Calculated properties

[PBEsol (partly with r2SCAN force constants) + T-matrix and Boltzmann transport] rhombohedral ZnInGaO4 (IGZO) (space group #160), substitutional Fe on the Ga site (FeGa), ordered configuration, charge state 0, spin S = 5/2, n_def = 1 × 10²⁰ cm⁻³ (remark: the same calculation in r2SCAN missed its lab check; leaves out scattering by the defect's spin or reorientation; the real, disordered material conducts heat much less well): lattice contribution to the thermal conductivity in the c direction at 300 K = 16.7 W m⁻¹ K⁻¹
[DFT (LDA)] 4-layer stack of MoSi2N4 in AbBcBbA BcCaCcB CaAbAaC BcCaCcB stacking, stacking listed bottom to top, anions in uppercase (remark: not checked against measurements): Ev vs. top-surface vacuum level = -5.407 eV, CB edge position vs. top vacuum level = -3.949 eV
[DFT-PBEsol] clean InP(110), band of the In-N stretch of N bonded to two C and In (mixed with the skeletal bend at N bonded to two C and In; one mode per cell) at the reacting site after the step SiMe3(NMe2) → SiMe3* + NMe2*, cell covering 1.5 square nanometres (remark: not checked against measurements; the product may have lower forms; rough, from few k-points): IR intensity per cell summed over both in-plane directions = 10 km/mol
[harmonic transition-state theory on optB88-vdW//rev-vdW-DF2] splitting of Zn(C2H5)2* into Zn(C2H5)* and C2H5* on the (110) face of molybdenum with preadsorbed bromine at 5.3 × 10¹⁴ cm⁻², 1.12 nm² of surface per periodic cell (remark: the same calculation in rev-vdW-DF2 missed its lab check on clean surfaces' barriers; the layer rearranges into a higher form than its reference, and a lower one may exist; may be too fast, as any rise to the separated fragments isn't counted): log10(kf/s⁻¹) at 200 °C = 12.2, log10(kf/s⁻¹) at 300 °C = 12.3, log10(kf/s⁻¹) at 400 °C = 12.4, log₁₀ of the reaction probability per gas-surface collision at 300 °C, without blocking by the layer = 0.0
[PBEsol ΔSCF on r2SCAN+rVV10 geometries] Si(110) slab with every first-layer Si singly terminated by H, C atom (in CH3O2; bonded to 2 H and 2 O) of reacted HCOOH (turned into CH3O2 (with H from the slab, on Si)), coverage = 0.80/nm2 (remark: other products may be lower): BE(C 1s) relative to E_vac of the surface prior to adsorption (single-line experimental calibration) = 292.50 eV
[r2SCAN+rVV10] hydroxylated α-cristobalite SiO2(101) (single silanols, 4.9 OH/nm²), band of the bend of OH bonded to Hf and Si (one mode per cell) at the reacting site after the step Hf-O-H* + TiCl4 → Hf-O-TiCl3* + HCl (earlier: HfCl4 binds at O-H and loses Cl as HCl, then H2O replaces the grafted group's Cl with OH, releasing HCl (three times)), cell covering 1.6 square nanometres (remark: such values missed their lab check in r2SCAN+rVV10; the product may have lower forms): harmonic vibrational wavenumber ν̃ = 1122 cm^-1, ν̃_harm with H replaced by ²H = 875 cm^-1
[rev-vdW-DF2] subsurface interstitial P under the Si-terminated TaSi2(10-12) surface, 1.0 P atoms/nm², most stable site 2.15 to 4.3 Å deep (remark: this method missed its lab check on pure metals; metastable, as a structure with a displaced host atom lies over 1 eV lower): solution energy of phosphorus with respect to gaseous PH3 less 3/2 H2 (exothermic negative) = 3.59 eV, energy difference ΔE with respect to P at the surface adsorption site = 5.06 eV
[RPBE//r2SCAN+rVV10] diamond(100)-(2×1), with one H on each dimer atom, after replacing 15.8 H per nm² by Br, 1.01 nm² cell (remark: a rebuilt layer, which a real surface needn't reach; r2SCAN+rVV10 missed its lab check on level shifts): shift of the vacuum level from the unmodified surface, relative to the potential deep in the slab = 2.02 eV
[PBEsol on r2SCAN+rVV10 geometries] perovskite CaTiO3 with 1 Ti replaced by In and 1 O by F in a supercell of 8 formula units, most favorable arrangement found, cell and ions relaxed, space group P1, referred to pseudo-cubic axes a ≤ b ≤ c (remark: not checked against measurements): a-axis Born effective charge averaged over the In atoms = 4.08 e, average Born effective charge of In along the b axis = 4.13 e, mean In Born charge Z* parallel to the c axis = 3.38 e, a-axis Born effective charge averaged over the O atoms = -2.92 e, average Born effective charge of O along the b axis = -2.92 e, mean O Born charge Z* parallel to the c axis = -2.79 e
[LAK on r2SCAN geometries] amorphous multicomponent oxide with In, Ga and Zn cations in a mole ratio of 2:1:3, O atom (bonded to 1 In, 1 Ga and 2 Zn; 2.98 Å from the defect) at an O vacancy (charge +2; the missing O was bonded to 3 In and 1 Zn; nearest metals In at 2.2 Å, Zn at 2.4 Å, In at 2.4 Å, In at 2.5 Å and Zn at 2.8 Å) (remark: such values missed their lab check; a learned potential made the glass): ¹⁷O C_Q = -2.27 MHz
[DFT-r2SCAN] amorphous Ga-Zn oxide (Ga:Zn = 5:1), Zn atom (neighbours O at 1.94, 1.99, 2.01, 2.04 and 2.41 Å; nearest metal Ga at 2.77 Å; 3.93 Å from the defect) at interstitial H (charge +1; as a hydroxyl; nearest metals Ga at 2.5 Å, Ga at 2.6 Å, Ga at 2.6 Å, Ga at 2.7 Å and Ga at 3.3 Å) (remark: not checked against measurements; a learned potential made the glass; includes a lasting rearrangement of the glass; without the cell's charged background, about 0.2 eV higher per unit of positive charge; with the core hole its sign may differ): initial-state Zn 1s binding energy relative to the average for zinc in the defect-free film = -0.50 eV, initial-state ΔBE(Zn 1s) vs. the same atom without the defect = -0.60 eV
[optB86b-vdW] 4-layer GaSe with AbbA CaaC AccA CbbC stacking, stacking listed bottom to top, anions in uppercase (remark: not checked against measurements; sensitive to the choice of valence shells): interplanar spacing across the van der Waals gap between layers 1 and 2 from the bottom = 3.208 Å, interplanar spacing across the van der Waals gap between layers 2 and 3 from the bottom = 3.243 Å, interplanar spacing across the van der Waals gap between layers 3 and 4 from the bottom = 3.208 Å
[LAK on r2SCAN geometries] diamond (Fd-3m) with Bi on 0.781% of the C sites (1.4×10²¹ cm⁻³), periodic array of neutral dopants, at the undoped r2SCAN lattice, no spin-orbit coupling (remark: not checked against measurements; its carriers are neither clearly free nor bound): total magnetic moment per dopant = 0.30 μ_B, μ(Bi) = 0.06 μ_B, magnetic moment on the atoms neighboring Bi = 0.10 μ_B
[binary-encounter-Bethe (BEB) theory on G0W0 levels//ωB97X-D3(BJ)] gaseous c-C4H2F6, name: 1,1,2,2,3,3-hexafluorocyclobutane (remark: not checked against measurements): electron ionization (EI) cross-section peak energy = 111 eV
[HSE06 on r2SCAN geometries] amorphous multicomponent oxide with In, Ga and Zn cations in a mole ratio of 1:2:1, O atom (bonded to 2 Ga and 1 Zn; 2.70 Å from the defect) at an O vacancy holding one H (charge +1; as H on metal; the missing O was bonded to 1 In and 2 Zn; nearest metals Zn at 1.9 Å, In at 1.9 Å, Zn at 1.9 Å, Ga at 3.5 Å and Ga at 3.7 Å) (remark: such values missed their lab check; a learned potential made the glass; includes a lasting rearrangement of the glass): ¹⁷O C_Q = 5.80 MHz
[binary-encounter-Bethe (BEB) theory on Hartree-Fock orbitals with an ωB97M-V threshold] gaseous SiMe(SH), name: methyl(sulfanyl)silicon (remark: this method missed its lab check): maximum total EI cross section = 10.7 Å²
[RPBE on PBEsol geometries] cubic Ag (metallic silver) (space group #225), Ag-site Zr impurity at the edge dislocation (b = 1/2⟨110⟩), slip vector 1/2⟨110⟩ on (111), line sense along ⟨112⟩, one defect per 9.9 Å of dislocation length (remark: the same calculation in r2SCAN missed its lab check): defect–dislocation interaction energy, with attraction counted as positive = 0.03 eV
[DFT-HSE06] tetragonal ZrSiO4 (zirconium(IV) silicate) (space group #141), substitutional F on the O site (FO), spin state with total moment 0 μB for defect charge +1 and 1 μB for defect charge 0 (remark: one charge is never the lowest (negative U); such energies were too low in their lab check): vertical photoionization energy for electron emission from charge state 0 = 1.68 eV, vertical emission energy for radiative hole capture at charge state 0 = 4.78 eV
[DFT-HSE06] nitrogen vacancy near the interface of (0001)-oriented GaN with HfO2, 4.1 Å inside GaN from its Ga-polar (0001) interface with HfO2 (interface 1), bonded to 4 Ga (remark: one site in one model; this method missed its lab check): +1/-1 CTL referenced to the VBM of amorphous HfO2 = 4.13 eV, (+1/-1) charge transition level below the CBM of amorphous HfO2 = 1.43 eV
[RPBE//rev-vdW-DF2] reaction Rh(CH2CHCHCH2)(Cp)* → Rh(CH2CHCCH2)(Cp)* + H* on Rh(111) precovered with 10.2 O per nm², 1.57 nm² of surface per periodic cell (remark: it binds differently on the clean surface): difference in gas-referenced transition-state energy between the covered and clean surfaces (covered − clean) = 1.07 eV
[optB88-vdW//rev-vdW-DF2] H2O adsorbed on the Ru(10-15) surface with 1.8 preadsorbed Cp ligands per nm², 1.69 nm² of surface per periodic cell (remark: the same calculation in rev-vdW-DF2 missed its lab check on clean surfaces): adsorption energy (negative values indicate binding) = -0.69 eV
[rev-vdW-DF2] pristine GaN(10-10), ordered monolayer of the carboxylic acid C7H6O2 (R-COOH → RCOO* + H*, R = phenyl, H* on a surface anion), Γ = 4.06 molecules nm⁻², 2/cell (remark: this kind of calculation missed its lab check): height of the monolayer's topmost atom above that of the uncoated surface, excluding hydrogen atoms = 6.0 Å
[LDA on r2SCAN+rVV10 geometries] short-circuited metal-insulator-metal stack (metal: Pt(111), insulator: wurtzite AlN(0001)), 8 cation planes thick, fcc Pt strained to fit the film, single domain, with 1/3 O added for each outermost cation at its top interface (remark: not checked against measurements; an electrode reconstructed; an interface reacted): difference in electron barrier height averaged over both contacts (upward minus downward polarisation) = -0.54 eV, energy difference between polarization states (up minus down) = 0.37 J m-2
[DFT-HSE06] bixbyite indium sesquioxide (space group #206), substitutional Te on the O site (TeO), spin magnetic moments of 1 and 0 μB in charge states +3 and +2, respectively, metastable in charge state +3 (remark: it has rearranged away from the named sites; one charge is never the lowest (negative U); one vibration describes it poorly; such barriers missed their lab check, and real ones can be far lower): classical barrier to electron trapping by the defect in charge state +3, from configuration-coordinate curves = 0.26 eV, Marcus barrier for electron capture in charge state +3 = 0.19 eV